Within r²SCAN, tetragonal NbZr₂Sb (P4/mmm) is found to have a density of states N(E) averaged over approximately E_F ± 0.2 eV of 0.558 states/eV per atom and an average v_F of 4.254 10⁵ m/s.
rhombohedral Ga₂BaB₂O₇ (R32) was studied in N12, where its calculated direct gap E_g,dir equals 4.447 eV.